Simulation summary

LDA run on Al2IrCoO8 (space group #71) finished: magnetic moment = 0.04 Bohr magnetons per atom